Computed values

With DFT (r2SCAN), we obtain for a (100) slab of cubic Rh7Mg4As6 (Im-3m) an E_surf of 1.42 J m⁻².

Calculations on Hf2ZrC2OF (R3m) with DFT (r2SCAN) yield a theoretical bandgap of 0.00 eV.

With r2SCAN+U+rVV10, we obtain for orthorhombic dicopper oxide (Cu2O) (Pbcm) a formation energy from the elements of -0.52 eV/atom. In the lab, Cu2O (cuprite, Pn-3m) shows a formation enthalpy of -168.6 kJ/mol (298 K).

Calculations on trigonal Ta4Yb2C5 (P-3m1) with DFT (r2SCAN) yield a density of 12.81 g/cc, a cohesive energy of the solid of 7.29 eV/atom and a DOS at E_F of 0.597 per eV per atom.

With r2SCAN+rVV10, we obtain for As2S9 (P321) an average volume per atom of 42.1 Å³/atom.

Calculations on Y4Bi4PdSn7O28 (P1) with r2SCANh yield a theoretical bandgap of 2.82 eV.

Calculations on rhombohedral Ac2SbAs (R-3m) with r2SCAN+rVV10 yield an average volume per atom of 35.8 Å³/atom.

With r2SCAN+rVV10, we obtain for orthorhombic VTi2GaO8 (Pmma) a net magnetization of 0.00 Bohr magnetons per atom.

With r2SCAN+rVV10, we obtain for orthorhombic Ta32Se5S8 (Imm2) a net magnetization of 0.00 Bohr magnetons per atom.

Calculations on the (10-119) surface of Pr9In2As8 (R-3m) with RPBE yield an E_ad of H using RPBE of -0.08 eV.

With DFT (r2SCAN), we obtain for trigonal MoWTi7La8Sb7O48 (P312) a formation energy from the elements of -2.81 eV/atom.

With DFT (r2SCAN), we obtain for the (010) surface of V3WO8 (Cmmm) a molecular H2O adsorption energy (DFT, r2SCAN) of -1.07 eV.

With DFT (r2SCAN), we obtain for Ag4MoTeO8 (F-43m) a formation energy from the elements of -0.95 eV/atom.

With DFT (r2SCAN), we obtain for monoclinic Ga23BeRu8 (C2/m) a formation energy from the elements of -0.36 eV/atom.

With DD-r2SCANH with spin-orbit coupling, we obtain for orthorhombic Zn3IO5F3 (Cmmm) a DD-r²SCANH direct–fundamental gap difference E_g,dir − E_g of 0.03 eV.

With a calculation of Ce³⁺'s light (r2SCAN+U ΔSCF and a learned potential's force constants), we obtain for tetragonal Lu2Ca2LiNaSi2O8F4 (I41/acd) a bandwidth of each component of the Ce³⁺ emission doublet at 300 K of 242 meV.

Calculations on tetragonal Ru4WSc2Lu (I4/mmm) with DFT (r2SCAN) yield a density of 10.95 g/cc, an energy above the convex hull of competing phases of 41 meV per atom, a cohesive energy of the solid of 6.15 eV/atom and a DOS at E_F of 0.29 per eV per atom.

Calculations on rhombohedral Pt2AgO4 (R-3m) with r2SCAN+rVV10 yield a density of 10.15 g/cc, a cohesive energy of the solid of 4.24 eV/atom and a DOS at E_F of 0.096 per eV per atom.

With DFT (r2SCAN), we obtain for FeNi24Ga7 (Pm-3m) a max. atomic moment of 3.22 μB, a saturation magnetization of 0.40 T and a spin polarization ratio at the Fermi energy (absolute value) of 53 %.

Calculations on Zr12Co15Al32 (P4/mmm) with DFT (r2SCAN) yield an average volume per atom of 14.8 Å³/atom.

With DFT (r2SCAN), we obtain for orthorhombic Pt3Ta (Pmmn) a formation energy from the elements of -0.77 eV/atom.

With r2SCAN+rVV10, we obtain for tetragonal MgRbAs (P4/nmm) a formation energy from the elements of -0.84 eV/atom.

With DFT (r2SCAN), we obtain for the (110) surface of chalcopyrite AgAlSe2 (I-42d) an ionisation energy of 6.07 eV.

With DFT (r2SCAN), we obtain for tetragonal Pd2YLaAs2O2 (P4mm) a formation energy from the elements of -2.03 eV/atom.

Calculations on triclinic Ag3AuIn2S6O24 (P-1) with r2SCANh yield a theoretical minimum direct band gap of 1.75 eV, a density of 4.45 g/cc and an energy above the convex hull of competing phases of 21 meV per atom.

With r2SCAN+rVV10, we obtain for orthorhombic W3TeS5 (Cmc21) a minimum site-exchange energy of two unlike atoms of 8.60 eV.

Calculations on orthorhombic GaLuBa2Se5 (Cmc21) with DFT (r2SCAN) yield an average volume per atom of 29.3 Å³/atom.

With DFT-PBEsol, we obtain for La4FeIr5 (C2/m) a max. atomic moment of 2.43 μB, a saturation magnetization of 0.00 T, a spin polarization ratio at the Fermi energy (absolute value) of 0.00 % and an energy of the lowest non-ferromagnetic order relative to the ferromagnetic state of -17 meV per magnetic atom.

Calculations on a V_O center in monoclinic SnHf7O16 (P2) with the study of a defect in HSE06 (with r2SCAN's lattice and size correction) yield an E_C − E_D (HSE06) of 1.44 eV and a distance of the deepest anion-vacancy transition level from the closest band edge in HSE06 of 2.05 eV.

With DFT-PBEsol, we obtain for a (131) slab of orthorhombic Al3Pd (Cmcm) a WF of 4.33 eV.

Calculations on a H_i center in hexagonal LiNa2Sb (P63/mmc) with r2SCAN+rVV10, against HSE06's band edges yield a donor depth below E_c of 0.95 eV, an acceptor ionization energy of 0.41 eV, a min(E_T − E_V, E_C − E_T) for the deepest defect level of 0.41 eV and a formation energy of interstitial H⁺ with the Fermi level at the valence band maximum of 0.92 eV.

With r2SCAN+rVV10, we obtain for Ge5NbOF15 (P1) a density of 4.16 g/cc, an energy above the convex hull of competing phases of 4 meV per atom and a cohesive energy of the solid of 4.53 eV/atom.